Simulation summary

Compound  Space group  System  Method  Remark  Result
corundum (aluminum oxide)  -  C–Ca complex (C(O)–Ca(Al)), in its lowest form at each charge  DD-r2SCAN  the supercell may bias an open shell's anisotropy; not checked against measurements  ∂E^f/∂ε_biax, (001) plane, tensile ε > 0, q = -1, E_F = VBM -618 meV/%; strain sensitivity of the defect formation energy under [100] uniaxial tensile stress, signed minimum over orientations (q = -1, Fermi level at VBM) -257 meV/%; formation energy change per unit tensile strain under [100] uniaxial stress, highest value over orientations, q = -1, E_F at the valence band maximum -187 meV/%
alpha-quartz silica  -  C–Zr complex (C(Si)–Zr(Si)), in its lowest form at each charge  DD-r2SCAN  the supercell may bias an open shell's anisotropy; not checked against measurements  ∂E^f/∂ε_biax, (001) plane, tensile ε > 0, q = +1, E_F = VBM -96 meV/%; strain sensitivity of the defect formation energy under [100] uniaxial tensile stress, signed minimum over orientations (q = +1, Fermi level at VBM) -52 meV/%; formation energy change per unit tensile strain under [100] uniaxial stress, highest value over orientations, q = +1, E_F at the valence band maximum -22 meV/%
HfZrO4 (HZO)  Pc, no. 7  F–Sc complex (F(O)–Sc(Hf)), an ordered alloy, in its lowest form at each charge  DD-r2SCAN  the supercell may bias an open shell's anisotropy; not checked against measurements  ∂E^f/∂ε_biax, (001) plane, tensile ε > 0, q = -1, E_F = VBM -42 meV/%; formation energy change per unit tensile strain under [100] uniaxial stress, q = -1, E_F at the valence band maximum 26 meV/%
bixbyite In2O3  Ia-3  Ga on In's site next to W on In's site, in its lowest form at each charge  HSE06 hybrid DFT  not checked against measurements  biaxial strain coefficient of the defect formation energy ((001) plane, tensile positive), lowest value over all orientations, charge state +3, Fermi energy at the valence-band edge 61 meV/%; (dE_f/dε_∥)_max over orientations, (001) biaxial strain, tension positive, q = +3, E_F = E_VBM 88 meV/%; strain sensitivity of the defect formation energy under [110] uniaxial tensile stress, signed minimum over orientations (q = +3, Fermi level at VBM) 14 meV/%; formation energy change per unit tensile strain under [110] uniaxial stress, highest value over orientations, q = +3, E_F at the valence band maximum 33 meV/%
hafnon (hafnium silicate)  -  Y–Y complex (Y(Hf)–Y(Hf)), in its lowest form at each charge  HSEsol  the supercell may bias an open shell's anisotropy; not checked against measurements  rate of change of formation energy with (001) in-plane biaxial tensile strain at charge 0 -392 meV/%; dE_f/dε for uniaxial stress ∥ [100] (ε > 0 in tension, q = 0, min. over orientations) -229 meV/%; rate of change of the formation energy with uniaxial-stress tensile strain along [100], q = 0, highest value over orientations -141 meV/%
rhombohedral LAO  R-3c, no. 167  Sr–H complex (Sr(La)–H(i)), in its lowest form at each charge  HSEsol  rough, as the host's stress is far from linear; the supercell may bias an open shell's anisotropy; depends on the cell's size; not checked against measurements  ∂E^f/∂ε_biax, (001) plane, tensile ε > 0, q = +1, E_F = VBM -79 meV/%; strain sensitivity of the defect formation energy under [100] uniaxial tensile stress, signed minimum over orientations (q = +1, Fermi level at VBM) -74 meV/%; formation energy change per unit tensile strain under [100] uniaxial stress, highest value over orientations, q = +1, E_F at the valence band maximum 75 meV/%
beta-gallium(III) oxide  C2/m, no. 12  Be–Li complex (Be(Ga)–Li(Ga)), in its lowest form at each charge  DD-r2SCAN  the supercell may bias an open shell's anisotropy; not checked against measurements  rate of change of formation energy with (001) in-plane biaxial tensile strain at charge 0 -155 meV/%; formation energy change per unit tensile strain under [100] uniaxial stress, defect charge 0 -141 meV/%
rutile GeO2  P42/mnm  Ir on Ge's site, in its lowest form at each charge  r2SCAN meta-GGA  the supercell may bias an open shell's anisotropy; not checked against measurements  rate of change of formation energy with (001) in-plane biaxial tensile strain at charge 0 -31 meV/%; formation energy change per unit tensile strain under [100] uniaxial stress, defect charge 0 -8 meV/%